Within DFT-PBEsol, W diffusion along the (20-21)[1-210] symmetric tilt grain boundary in hcp Ru (remark: the same calculation in r2SCAN missed its lab check) is found to have a migration energy of the W–vacancy pair on Ru sites along [1-210] of 1.32 eV and a migration energy of the W–vacancy pair on Ru sites along [10-1-4] of 2.65 eV.